Simulation summary

r2SCAN+rVV10 predicts that monoclinic (P21/c) HfO₂ with Y on 6.25% of cation sites and H on 3.12% of anion sites (no applied stress, one SQS realization with cell contents Hf₃₀Y₂O₆₂H₂) (remark: not checked against measurements) has a Hill bulk modulus, BH of 198 GPa and an isotropic aggregate shear modulus, (GV + GR)/2 of 99 GPa.

r2SCAN+rVV10 gives tetragonal (P42/nmc) Hf0.5Zr0.5O2 with Y on 6.25% of the cation sites and P on 6.25% of the cation sites (stress-free, one quasi-random Hf14Zr14Y2P2O64 cell) (remark: not checked against measurements; the tetragonal cell is distorted, and is tetragonal only on average) a Hill bulk modulus, BH of 197 GPa and an isotropic aggregate shear modulus, (GV + GR)/2 of 40 GPa.